First-principles data

We ran HISS on a pair made of interstitial F and Ca at the Hf position in monoclinic HfO$_{2}$ (total spin moment of 1 μB in the -2 charge state and 0 μB in the -3 charge state, with a metastable structure in the -3 charge state) (remark: one charge is never the lowest (negative U); the host also self-traps holes; such values missed their lab check) and found that its emission width at 0 K (hole capture at charge -3) is 0.57 eV.